Computed values

Formula	Space group	System	Theory	Result
Ti₂ReGa₂	#127	-	optB88-vdW	density of states within about 0.2 eV of the Fermi level 0.409 states/eV per atom
Ti₃Mo₅	#123	(110) plane strained biaxially by -2.4%	HSE03	density of states within about 0.2 eV of the Fermi level 0.927 states/eV per atom; energy relative to the unstrained cell 12.68 meV/atom; mean in-plane stress, positive in tension -5.524 GPa
Ta₂WCo₅	#47	4 GPa	r2SCAN	density of states within about 0.2 eV of the Fermi level 0.845 states/eV per atom
CoB	#62	(100) plane strained biaxially by -0.75%	r2SCAN	density of states within about 0.2 eV of the Fermi level 0.234 states/eV per atom; energy relative to the unstrained cell 1.542 meV/atom; mean in-plane stress, positive in tension -3.879 GPa
211 MAX phase Ti₂AlC	-	uniaxial [11̄00] strain of -3%, laterally clamped	PBEsol	density of states within about 0.2 eV of the Fermi level 0.355 states/eV per atom; energy relative to the unstrained cell 13.12 meV/atom; uniaxial stress, positive in tension -10.34 GPa
TaCo₄Al₃	#123	-	r2SCAN	density of states within about 0.2 eV of the Fermi level 0.361 states/eV per atom
Nb2Se	P4/nmm	+2% biaxial strain in the (001) plane	SOGGA	density of states within about 0.2 eV of the Fermi level 0.603 states/eV per atom
InB3P4	P3m1	-	vdW-DF-cx	density of states within about 0.2 eV of the Fermi level 0.173 states/eV per atom
WC-type MoC	-	-	GW (G₀W₀@PBEsol)	density of states within about 0.2 eV of the Fermi level 0.189 states/eV per atom; mean Fermi velocity 5.396 10⁵ m/s
Ni₂AuAgSn₄	#10	-	HSE06	density of states within about 0.2 eV of the Fermi level 0.303 states/eV per atom
Nb₆WPd	#139	-	HISS	density of states within about 0.2 eV of the Fermi level 0.537 states/eV per atom; shear modulus (Hill average) 72.82 GPa; Young's modulus (Hill average) 196.2 GPa; elastic constant C11 321.3 GPa; elastic constant C12 171.6 GPa; elastic constant C13 163.2 GPa
Co2Fe4Ni3	C2/m	-	PBEsol	density of states within about 0.2 eV of the Fermi level 1.015 states/eV per atom; spin polarisation near the Fermi level -50.28 %; largest spin moment on one atom 2.471 μB